Simulation summary

Task: estimate the AM05 result for cubic HfO₂ (Fm3̄m, no. 225).
Answer: bulk modulus 262 GPa
Experiment gives HfO2 (PbCl2 type, Pnma) a bulk modulus of 340 GPa.

Task: estimate the DFT (PBEsol) result for Ba2CaWO6 (I4/m) (remark: doubtful).
Answer: hole mass (harmonic mean over directions) 7.439 m_e

Q: What does r2SCAN meta-GGA give for Pb4SSe3 (P4/mmm) (-4.5% uniaxial strain along [001])?
A: The lowest optical phonon at the zone centre (negative if imaginary) is -43.41 cm⁻¹.

Task: estimate the WC result for PdPtSi₄Ti₂ (Pm, no. 6).
Answer: density of states within about 0.2 eV of the Fermi level 0.437 states/eV per atom

Q: What does r2SCAN meta-GGA give for CdMg₂S₄Zn (P4/mmm, no. 123)?
A: The density is 4.067 g/cm³, the mean distance to the nearest neighbour is 2.624 Å, the lattice constant a is 5.249 Å, the lattice constant c is 5.256 Å and the mean distance from the S site to its 6 nearest neighbours is 2.626 Å.

Task: estimate the PET-OMAD-S (machine-learned potential) result for BaCd₄La (F4̄3m, no. 216).
Answer: volume 26.7 Å³ per atom

Task: estimate the DFT (PBEsol) result for CeTi2Si2Sb (P4mm) (remark: doubtful: it includes the strain energy of another functional's geometry).
Answer: formation energy -0.42 eV per atom

Q: What does PET-OMat-S (machine-learned potential) give for C₂Ge₂Si₃Sn (Cm, no. 8) (uniaxial strain ε = +1% along [100])?
A: The energy relative to the unstrained cell is 1.009 meV/atom and the uniaxial stress, positive in tension is 1.949 GPa.